Calculated properties

r2SCAN+rVV10 run on C14H10IN in Cc finished: unsigned quadrupole coupling constant (QCC) of I = 1967 MHz, highest-frequency I NQR line = 589 MHz
r2SCAN+rVV10 run on Rb5CuAs2 in P63/mmc finished: unsigned quadrupole coupling constant (QCC) of As = 3.12 MHz, highest-frequency As NQR line = 1.56 MHz